Computed values

Compound; Symmetry; Case; Theory; Remark; Electron affinity χ [eV]; lab value
trigonal ordered In0.5Ga0.5P0.5Sb0.5; P3m1, trigonal; (11-20) facet, 4.2 Å film; PBEsol; -; 3.75; -
3R-MoSe2; -; free-standing 2D crystal, 3 layers; PBE0@PBE; doubtful; 3.47; -
monoclinic CdSbS2Br; C2/m, monoclinic; (010) facet, 7.8 Å film; r2SCAN+D3(BJ); -; 4.07; -
Si2N2O; Cmc21; (010) surface, 11.0 Å film; PBE0@PBE; -; 2.55; -
cubic Ag2O; Pn-3m, cubic; (111) facet, 8.1 Å film; LDA; -; 5.01; -
Al2O3; R3m; (11-20) surface, 4.5 Å film; AM05; -; 3.54; Al2O3 (phase not stated): electron affinity = 1.35 eV
tetradymite-type Sb2SeTe2; -; free-standing 2D crystal, 3 layers; PBEsol+D3(BJ); -; 4.43; -
Ge2SSe; -; sheet; PBEsol; -; 3.38; -